Simulation summary

According to HSE, interstitial N next to interstitial O in 4H-SiC (P63mc) (remark: N_i–O_i can rearrange into a lower defect; at or just beyond a band edge in HSE06) has a (−/3−) defect level above the top of the valence band of 3.13 eV and a (−/3−) defect level below the bottom of the conduction band of 0.01 eV. According to HSE, interstitial O in La2O2(SO4) (C2/c) (remark: further charges may be stable) has a (2+/0) defect level above the top of the valence band of 1.03 eV, a (2+/0) defect level below the bottom of the conduction band of 5.76 eV, a (0/2−) defect level above the top of the valence band of 3.39 eV and a (0/2−) defect level below the bottom of the conduction band of 3.40 eV.